DFT results

At the r2SCAN on r2SCAN+rVV10 geometries level, a C atom (bonded to H and 2 C, and to 3 Ru of the surface; one of 2 alike) of intact adsorbed MgCp2 on bare Ru(0001) (coverage 0.99 per nm²) (remark: partly dissociated, with a bond stretched by over 18%) shows a Bader atomic charge q(C) in the electronic ground state of -0.21 e, a Bader charge on core-ionised C, counting the hole's positive charge of -1.17 e, a gain in QTAIM electron population of the adsorbate due to the core hole (exaggerates the charge transfer) of 0.80 and a range of initial-state C 1s core-level shifts among like atoms (max − min) of 0.08 eV.
According to r2SCAN on r2SCAN+rVV10 geometries, a C atom (bonded to 2 H and 2 C; C-C 1.52 Å) of intact adsorbed BuPO3H2 on dried non-crystalline SiO<sub>2</sub> with strained, surface-exposed Si and free OH at an areal density of 1.4 nm⁻² (coverage = 0.69/nm2) (remark: one small patch, and a learned potential made the glass; the surface is metastable, as it has a lower form; at best metastable, as a reacted form is lower) has a Bader atomic charge q(C) in the electronic ground state of 0.12 e, a Bader charge on core-ionised C, counting the hole's positive charge of -1.07 e and a gain in QTAIM electron population of the adsorbate due to the core hole (exaggerates the charge transfer) of 0.05.
According to r2SCAN, a carbon substitutional on oxygen paired with a carbon substitutional on oxygen in alpha-Al<sub>2</sub>O<sub>3</sub> [R-3c] (charge -2, atom: C with 4 Al at 1.86 to 2.20 Å and 1 C at 1.90 Å, part of the defect) has a ground-state q<sub>Bader</sub>(C) of -2.25 e.
At the r2SCAN on r2SCAN+rVV10 geometries level, a C atom (bonded to 3 H and Al, and to Ni of the surface) of intact adsorbed AlMe2Cl on bare NiSi(010), in the setting Pnma, whose b is the shortest axis (coverage 0.89 per nm²) (remark: the thin slab distorts; the surface is metastable, as it has a lower form; at best metastable, as a reacted form is lower) shows a Bader atomic charge q(C) in the electronic ground state of -0.65 e, a Bader charge on core-ionised C, counting the hole's positive charge of -1.38 e and a gain in QTAIM electron population of the adsorbate due to the core hole (exaggerates the charge transfer) of 0.49.
According to r2SCAN on r2SCAN+rVV10 geometries, a C atom (in C5H9N2, which has no bond to the surface; bonded to 3 H and N; C-N 1.46 Å) of reacted 1,3-dimethylimidazol-2-ylidene (turned into C5H9N2 (with H from the slab, with no bond to the surface)) on dimerized Si(100) (2×1) fully covered by OH/H pairs, one per dimer, with the OH groups in line along one side of the row (coverage = 0.85/nm2) (remark: other products may be lower) has a Bader atomic charge q(C) in the electronic ground state of 0.30 e, a Bader charge on core-ionised C, counting the hole's positive charge of -0.74 e and a gain in QTAIM electron population of the adsorbate due to the core hole (exaggerates the charge transfer) of 0.09.
At the r2SCAN on r2SCAN+rVV10 geometries level, a C atom (in C2H6N; bonded to 3 H and N; one of 2 alike) of the adsorbed product of the step SiMe3(NMe2) → SiMe3* + NMe2* on clean Ge(100)-p(2×2) surface with asymmetric dimers (coverage = 0.78/nm2) (remark: the product may have lower forms) shows a Bader atomic charge q(C) in the electronic ground state of 0.41 e, a Bader charge on core-ionised C, counting the hole's positive charge of -0.76 e, a gain in QTAIM electron population of the adsorbate due to the core hole (exaggerates the charge transfer) of 0.18 and a range of initial-state C 1s core-level shifts among like atoms (max − min) of 0.10 eV.
According to r2SCAN on r2SCAN+rVV10 geometries, a C atom (in CH3O; bonded to 3 H and O) of reacted Si(nPr)(OMe)3 (split into C5H13O2Si (on Mo) and CH3O (on Mo)) on adsorbate-free Mo (110) facet (coverage = 0.65/nm2) (remark: other products may be lower) has a Bader atomic charge q(C) in the electronic ground state of 0.38 e, a Bader charge on core-ionised C, counting the hole's positive charge of -0.67 e and a gain in QTAIM electron population of the adsorbate due to the core hole (exaggerates the charge transfer) of 0.53.
According to r2SCAN on r2SCAN+rVV10 geometries, a C atom (bonded to H and 2 C, and to Ir of the surface) of intact adsorbed acetylacetone (enol) on Ir(111), with a quarter layer of O in fcc hollows (2×2) (coverage 0.98 per nm²) (remark: a bond of the surface opens) has a Bader atomic charge q(C) in the electronic ground state of -0.12 e, a Bader charge on core-ionised C, counting the hole's positive charge of -1.03 e and a gain in QTAIM electron population of the adsorbate due to the core hole (exaggerates the charge transfer) of 0.72.
According to r2SCAN on r2SCAN+rVV10 geometries, a C atom (bonded to 2 H, C and S) of intact adsorbed HexSH on amorphous HfO<sub>2</sub> with 6.7 OH groups/nm² (coverage = 0.84/nm2) (remark: one small patch, and a learned potential made the glass) has a Bader atomic charge q(C) in the electronic ground state of -0.05 e, a Bader charge on core-ionised C, counting the hole's positive charge of -1.08 e and a gain in QTAIM electron population of the adsorbate due to the core hole (exaggerates the charge transfer) of 0.14.
At the r2SCAN on r2SCAN+rVV10 geometries level, a C atom (bonded to 3 H and Al) of intact adsorbed AlMe2Cl on bare β-Si3N4(0001) (coverage 0.67 per nm²) (remark: the surface is metastable, as it has a lower form; at best metastable, as a reacted form is lower) shows a Bader atomic charge q(C) in the electronic ground state of -0.80 e, a Bader charge on core-ionised C, counting the hole's positive charge of -1.42 e and a gain in QTAIM electron population of the adsorbate due to the core hole (exaggerates the charge transfer) of 0.15.
At the r2SCAN on r2SCAN+rVV10 geometries level, a C atom (in C5MoO5; bonded to O and Mo; one of 3 alike) of reacted Mo(CO)6 (split into C5MoO5 (on W) and CO (on W)) on adsorbate-free W (110) facet (coverage = 0.88/nm2) (remark: other products may be lower) shows a Bader atomic charge q(C) in the electronic ground state of 0.87 e, a Bader charge on core-ionised C, counting the hole's positive charge of 0.22 e, a gain in QTAIM electron population of the adsorbate due to the core hole (exaggerates the charge transfer) of 0.98 and a range of initial-state C 1s core-level shifts among like atoms (max − min) of 0.09 eV.
At the r2SCAN on r2SCAN+rVV10 geometries level, a C atom (bonded to 3 H and Si; one of 2 alike) of intact adsorbed SiMe2(NMe2)2 on bare Cu(111) (coverage 1.14 per nm²) shows a Bader atomic charge q(C) in the electronic ground state of -0.80 e and a range of initial-state C 1s core-level shifts among like atoms (max − min) of 0.18 eV.
At the r2SCAN on r2SCAN+rVV10 geometries level, a C atom (bonded to 2 C and N) of intact adsorbed aniline on clean GaN(10-10) (coverage = 1.01/nm2) shows a Bader atomic charge q(C) in the electronic ground state of 0.25 e.
At the r2SCAN on r2SCAN+rVV10 geometries level, a C atom (in C6H19N2Si, which has no bond to the surface; bonded to 3 H and N; C-N 1.49 Å; one of 3 alike) of reacted SiMe2(NMe2)2 (turned into C6H19N2Si (with H from the slab, with no bond to the surface)) on O/TiN(111) (1 ML in bulk-continuation N sites, 1/3 of the O present as OH) (coverage = 1.08/nm2) (remark: an idealized termination; other products may be lower) shows a Bader atomic charge q(C) in the electronic ground state of 0.28 e and a range of initial-state C 1s core-level shifts among like atoms (max − min) of 0.08 eV.
At the r2SCAN on r2SCAN+rVV10 geometries level, a C atom (bonded to H and 2 C, and to Ru of the surface; one of 2 alike) of intact adsorbed (benzene)(1,3-cyclohexadiene)ruthenium on clean RuAl(110) (coverage = 1.00/nm2) (remark: partly dissociated, with a bond stretched by over 18%; at best metastable, as a reacted form is lower) shows a Bader atomic charge q(C) in the electronic ground state of -0.10 e, a Bader charge on core-ionised C, counting the hole's positive charge of -1.21 e, a gain in QTAIM electron population of the adsorbate due to the core hole (exaggerates the charge transfer) of 0.88 and a range of initial-state C 1s core-level shifts among like atoms (max − min) of 0.08 eV.